An unsupported (11-20) film with a thickness of 1.13 nm, made of hexagonal molybdenum monophosphide (MoP) [P-6m2] (slab of 7 atomic layers, ordered N adlayer (5.6 atoms/nm²) on the top surface) was studied in PBEsol on rescaled r²SCAN geometries (remark: functionals differ widely on its moments), where its max. site magnetic moment equals 0.00 μB.